First-principles data

rigid-ion Morse (force field) run on BaSrSn₃O₈ in Cm, monoclinic finished: volume = 15.8 Å³/atom
HSE06 hybrid DFT run on CaAuAs (112̄0) surface in P6₃mc, hexagonal, 6.6 Å thick finished: calculated smallest direct gap = 2.056 eV
r2SCAN meta-GGA run on ordered Mg₀.₂Cd₀.₈Te in R3m, rhombohedral finished: formation energy = -0.67 eV/atom
SG4 run on Ni₅SiSeS in Cmcm, orthorhombic (remark: doubtful: it includes the strain energy of another functional's geometry) finished: energy of mixing from Ni5SiSe2 and Ni5SiS2 in the I4/mmm structure = -1.096 meV/atom
GGA-PBEsol run on Ag5CuAu2 in Pmm2 finished: formation energy = 0.00 eV/atom
HSE06 hybrid DFT run on Pd₂In in Pnma, orthorhombic, Ni_{Pd} center (site 1 of 2), sublattice concentration 1/16 finished: substitution energy = 1.16 eV
GGA-PBEsol run on TiCo4Cu in F-43m finished: net magnetic moment = 0.65 μB/atom
r2SCAN+D3(BJ) run on FrInO₂ in I4̄2d, tetragonal, Vac_{Fr}× center, supercell of 32 atoms finished: net spin moment of the cell = 1 μB, largest spin moment on one atom = 0.070 μB
MACE-MPA-0 (machine-learned potential) run on TaMoRuRh5 in Amm2 finished: formation energy = -0.37 eV/atom
HSE06 hybrid DFT run on LaO in I4̄3m, cubic finished: density of states within about 0.2 eV of the Fermi level = 0.509 states/eV per atom
HSE06 hybrid DFT run on K5H4F in Immm finished: calculated band gap = 4.70 eV
DFT-LDA run on K₂SnBr₄ (001) surface in C2/m, monoclinic, 15.7 Å thick finished: electron affinity = 3.19 eV
DFT-LDA run on Ni5GeAs2 in Immm, (001) surface, 16.8 Å film finished: work function = 4.99 eV
r2SCAN meta-GGA run on Si2GeSn in P2/m finished: lattice constant a = 7.072 Å, lattice constant b = 4.079 Å, lattice constant c = 7.111 Å, density = 4.251 g/cm³, mean distance to the nearest neighbour = 2.459 Å, β of the conventional cell = 109.5 °
r2SCAN meta-GGA run on Sc₂AlSi₂ in C2/m, monoclinic, Ga_{Si} center, sublattice concentration 1/12 finished: density of states within about 0.4 eV of the Fermi level = 0.459 states/eV per atom
HSE06 hybrid DFT run on CoPtNi2Si5 in P3m1, (11-20) surface, 3.7 Å film finished: work function = 4.50 eV
LMBJ run on ordered Sn₀.₀₆₂₅Ge₀.₁₂₅Si₀.₈₁₂₅ in P4̄2m, tetragonal, In_{Ge} center (site 1 of 2), sublattice concentration 1/4 (remark: doubtful) finished: net spin moment of the cell = 0.333 μB, largest spin moment on one atom = 0.037 μB
r2SCAN meta-GGA run on Zr2NiSi2 in C2/m, (010) surface, 3.9 Å film finished: density of states within about 0.2 eV of the Fermi level = 0.623 states/eV per atom
GGA-PBEsol run on Zr2ZnAl in I4/mmm finished: density of states within about 0.2 eV of the Fermi level = 0.744 states/eV per atom, mean Fermi velocity = 4.106 10⁵ m/s, shear modulus (Hill average) = 44.83 GPa, Young's modulus (Hill average) = 118.4 GPa, elastic constant C11 = 160.8 GPa, elastic constant C12 = 72.05 GPa
HSE06 hybrid DFT run on ZnLuGaSeTe3 in P1 finished: calculated band gap = 1.54 eV
r2SCAN+D3(BJ) run on WMoS₃Se in C2/m, monoclinic, 2D sheet, 2 ML finished: cleavage energy = 0.48 J/m2
r2SCAN meta-GGA run on ScAgGe in P6̄m2, hexagonal finished: density of states within about 0.2 eV of the Fermi level = 0.245 states/eV per atom
HSE06 hybrid DFT run on ordered In₀.₅Ga₀.₅Sb in I4̄2d, tetragonal finished: calculated widest gap near the Fermi level = 0.450 eV, calculated gap between filled and empty levels = 0.450 eV; vs measured: In0.5Ga0.5Sb (alloy, F-43m): band gap 0.43 eV
HSE06 hybrid DFT run on ZrCoSi3 in Cmmm, neutral Co vacancy, 50-atom cell finished: density of states within about 0.4 eV of the Fermi level = 0.228 states/eV per atom